Computed values

Crystal, Symmetry, Functional, Result
H3CO–Si(NH)(O)–S–Si–NH2 dimers at +1.5% strain, -, "VASP (PBE, half hole)", oxygen 1s binding-energy shift ΔE_B 0.36 eV; 2p core-level shift (CLS) of the left silicon atom 3.09 eV
KTlCo2O4, "I-4, no. 82", r2SCAN+U, net magnetic moment μ 0.0 μB/atom